{"compound": "Mo5Nb(010)", "space_group": "C2/m, No. 12", "system": "8.9 Å film", "method": "hybrid DFT (HSE06)", "remark": "doubtful", "DOS near EF (about ±0.2 eV) [states/eV per atom]": 0.531}